First-principles data

gas-phase adduct of In(CH3)2(NH2) with NH3 preceding protonolysis to In(CH3)(NH2)2 and CH4, singlet / ωB97M-V//ωB97X-D3(BJ) (remark: not checked against measurements) / enthalpy relative to the separated reactants at 298 K: -61.5 kJ/mol